Simulation summary

According to PBEsol, B diffusion along the Σ11 symmetric tilt grain boundary of fcc Ir with boundary plane (113) and tilt axis [1-10] (remark: the same calculation in r2SCAN missed its lab check) has an energy barrier for interstitial boron migration parallel to [1-10] of 2.39 eV and an energy barrier for interstitial boron migration parallel to [33-2] of 2.81 eV.